Task: estimate the DFT-r2SCAN result for Er2Ru2Sn (Cmmm).
Answer: E_f -0.48 eV atom⁻¹

Q: What does DFT-r2SCAN give for B2 ScCu (Pm-3m)?
A: The E_f is -0.27 eV atom⁻¹.